[r²SCAN+rVV10] Ni2P (Fm-3m, no. 225): calculated band gap = 0.00 eV; vs experimental value: Ni2P (P-62m): band gap = 0 eV (metallic, no gap)
[N12] CaCuB (P-6m2, no. 187) (remark: doubtful: it relaxed to a cell whose proportions differ from the given one's by over 8%): formation energy from the elements = 0.28 eV/atom